First-principles data

r²SCAN+rVV10 gives a neutral I vacancy (next to 1 Zr) in CuZrI6 [C2] (32-atom cell) a net spin magnetic moment per cell of 3 μ_B and a maximum local spin moment of 0.352 μ_B.
DFT-HSE06 gives a Cd(Pd) center (site 3 of 5) in tetragonal MnPd14Au [P4/mmm, #123] (1 in 28) (remark: doubtful) a net spin magnetic moment per cell of 17.45 μ_B.